Simulation summary

Formula, Space group, Case, Method, Remark, Result
zinc indium tin arsenide (ZnIn2SnAs4), "I-42m, No. 121", Ga_Sn, a hydrogen-like model (on r2SCAN+rVV10's band mass), a hydrogen-like estimate, "defect's acceptor level by DD-RSH-CAM, above the valence-band top 0.02 eV; defect's deepest level by DD-RSH-CAM, from the nearer band edge 0.02 eV"
magnesium zinc selenide (MgZn4Se5), "P3m1, No. 156", H_i, the study of a defect in DD-RSH-CAM (with r2SCAN's lattice and size correction), -, "defect's acceptor level by DD-RSH-CAM, above the valence-band top 1.92 eV; defect's deepest level by DD-RSH-CAM, from the nearer band edge 1.29 eV; interstitial hydrogen's donor level below the conduction-band bottom, by DD-RSH-CAM 1.29 eV; formation energy of interstitial H⁺ at the valence-band top, from H2 gas, by DD-RSH-CAM 0.29 eV"
8H-silicon carbide, "P63mc, No. 186", Cr_Si, the study of a defect in DD-RSH-CAM (with r2SCAN's lattice and size correction), -, "defect's acceptor level by DD-RSH-CAM, above the valence-band top 2.36 eV; defect's deepest level by DD-RSH-CAM, from the nearer band edge 0.52 eV"
Ca4Bi2O, I4/mmm, interstitial Sb, a hydrogen-like model (on r2SCAN+rVV10's band mass), a hydrogen-like estimate, "defect's acceptor level by DD-RSH-CAM, above the valence-band top 0.01 eV; defect's deepest level by DD-RSH-CAM, from the nearer band edge 0.01 eV"
Ga2GeI8, "C2/m, No. 12", H_i, the study of a defect in DD-RSH-CAM (with r2SCAN+rVV10's lattice and size correction), -, "defect's acceptor level by DD-RSH-CAM, above the valence-band top 1.71 eV; defect's deepest level by DD-RSH-CAM, from the nearer band edge 1.54 eV; interstitial hydrogen's donor level below the conduction-band bottom, by DD-RSH-CAM 1.54 eV; formation energy of interstitial H⁺ at the valence-band top, from H2 gas, by DD-RSH-CAM 0.16 eV"
gallium aluminum phosphide (GaAlP2), "P-4m2, No. 115", H_i, the study of a defect in DD-RSH-CAM (on r2SCAN's structures), -, "defect's acceptor level by DD-RSH-CAM, above the valence-band top 1.33 eV; defect's deepest level by DD-RSH-CAM, from the nearer band edge 1.07 eV; interstitial hydrogen's donor level below the conduction-band bottom, by DD-RSH-CAM 1.07 eV"
white phosphorus, "P-1, No. 2", H_i, the study of a defect in DD-RSH-CAM (with r2SCAN+rVV10's lattice and size correction), -, "defect's acceptor level by DD-RSH-CAM, above the valence-band top 2.95 eV; defect's deepest level by DD-RSH-CAM, from the nearer band edge 1.81 eV; interstitial hydrogen's donor level below the conduction-band bottom, by DD-RSH-CAM 2.72 eV; formation energy of interstitial H⁺ at the valence-band top, from H2 gas, by DD-RSH-CAM -0.10 eV"
InGeSe3, "P-31m, No. 162", O_i, the study of a defect in DD-RSH-CAM (with r2SCAN+rVV10's lattice and size correction), -, "defect's acceptor level by DD-RSH-CAM, above the valence-band top 1.32 eV; defect's deepest level by DD-RSH-CAM, from the nearer band edge 0.33 eV"
Al4ZnAs4Se, "R3m, No. 160", H_i, the study of a defect in DD-RSH-CAM (with r2SCAN+rVV10's lattice and size correction), -, "defect's acceptor level by DD-RSH-CAM, above the valence-band top 1.20 eV; defect's deepest level by DD-RSH-CAM, from the nearer band edge 1.09 eV; interstitial hydrogen's donor level below the conduction-band bottom, by DD-RSH-CAM 1.09 eV; formation energy of interstitial H⁺ at the valence-band top, from H2 gas, by DD-RSH-CAM 0.77 eV"
cesium mercury oxide (Cs2HgO2), "I4/mmm, No. 139", H_i, the study of a defect in DD-RSH-CAM (on r2SCAN's structures), -, "defect's acceptor level by DD-RSH-CAM, above the valence-band top 3.84 eV; defect's deepest level by DD-RSH-CAM, from the nearer band edge 1.69 eV; interstitial hydrogen's donor level below the conduction-band bottom, by DD-RSH-CAM 1.69 eV"
Sn3O4 (tritin tetroxide), "P21/c, No. 14", H_i, the study of a defect in DD-RSH-CAM (with r2SCAN+rVV10's lattice and size correction), -, "defect's acceptor level by DD-RSH-CAM, above the valence-band top 2.43 eV; defect's deepest level by DD-RSH-CAM, from the nearer band edge 0.48 eV; interstitial hydrogen's donor level below the conduction-band bottom, by DD-RSH-CAM 0.48 eV; formation energy of interstitial H⁺ at the valence-band top, from H2 gas, by DD-RSH-CAM -0.76 eV"
PbGe3Se4, "Pm, No. 6", H_i, the study of a defect in DD-RSH-CAM (with r2SCAN+rVV10's lattice and size correction), -, "defect's acceptor level by DD-RSH-CAM, above the valence-band top 0.97 eV; defect's deepest level by DD-RSH-CAM, from the nearer band edge 0.14 eV; interstitial hydrogen's donor level below the conduction-band bottom, by DD-RSH-CAM 0.14 eV; formation energy of interstitial H⁺ at the valence-band top, from H2 gas, by DD-RSH-CAM 0.35 eV"